A neutral missing Se atom in a sheet of Mg2SeI2 (35-atom cell, from the pure elements) was studied in HSE06 hybrid DFT (remark: doubtful: it includes the strain energy of another functional's geometry), where its formation energy equals 4.47 eV.